## MgSc6Sn in P-6m2
DFT (PBEsol) results
Θ<sub>D</sub> (elastic): 367.8 K

## Ga2ScAlO6 in R3
TASK results
hole effective mass m<sub>h</sub>* harmonically averaged over directions: 2.058 mₑ

## Pb<sub>5</sub>CdS<sub>6</sub> in No. 12, In replacing Pb (site 3 of 3), 1 in 15
hybrid DFT (HSE06) results
calculated largest energy gap near the Fermi level: 0.746 eV
calculated electronic gap between occupied and empty levels: 0.000 eV

## Ru<sub>3</sub>NiCu<sub>3</sub> in No. 42
N12 results
DOS within ~0.4 eV of E<sub>F</sub>: 0.993 states/eV per atom

## Li<sub>2</sub>HgSiSe<sub>4</sub>(100) surface in No. 121, 11.4 Å film
DFT (LDA) results
remark: doubtful: it includes the strain energy of another functional's geometry
surface energy γ: 0.6 J/m²

## In3Ga3PAs5 in R3
DFT (LDA) results
mean atomic volume: 24 Å³/atom

## Mn<sub>3</sub>Sn in No. 194, Lu replacing Mn, 1 in 18
PBEsol+DMFT results
highest long-lived on-site d-electron moment in the paramagnetic (PM) phase: 2.338 μB
largest unscreened (instantaneous) d-shell local moment: 2.874 μB

## ScZr<sub>8</sub>, (001) thin film, about 9 Å thick
rev-vdW-DF2 results
work function Φ: 4.0 eV

## MgCdZnSe<sub>3</sub>(11-20) surface in No. 156, 10.4 Å film
HISS results
remark: doubtful: it includes the strain energy of another functional's geometry
surface energy γ: 0.4 J/m²

## CaHfCu<sub>4</sub>Al<sub>2</sub> in No. 187
hybrid DFT (HSE06) results
DOS within ~0.4 eV of E<sub>F</sub>: 0.329 states/eV per atom

## Si<sub>2</sub>GeSn in No. 25, Sb replacing Sn (next to 2 Ge and 2 Sn), 1 in 8
DFT (LDA) results
substitution energy E<sub>sub</sub>: 0.4 eV

## Ni5Pd3Au6Al2 in C2
PET-OMat-S (machine-learned potential) results
bulk modulus K: 157 GPa